Simulation summary

formula  space group  system  method  electronic density of states near the Fermi level (within about 0.4 eV) [states/eV per atom]
Pt2CuAl  P4/mmm  Ca_Pt defect, 1 in 16  r2SCAN meta-GGA  0.242
TaB  Cmcm  Ti substituting for Ta, 1 in 14  r²SCAN+SOC  0.173
NbWSnS6  -  Se_S defect (next to 2 Nb and 1 W) in a sheet, 1 in 30  HSE06 hybrid DFT  0.221
312 MAX phase Zr3C2Sn  -  -  DFT (PBEsol)  0.266